First-principles data

crystal & symmetry & functional & remark & bulk modulus [GPa] \\
\hline
RuNiGeSi & P21/m, no. 11 & PET-OMat-S (machine-learned potential) & - & 163 \\
CoMn3Te4 & P-3m1 & PET-OMat-S (machine-learned potential) & not the ground state & 49 \\
antiperovskite La3InC & - & PET-OMat-S (machine-learned potential) & - & 53 \\
Al8As7P & Pmm2 & GGA-PBEsol & - & 74 \\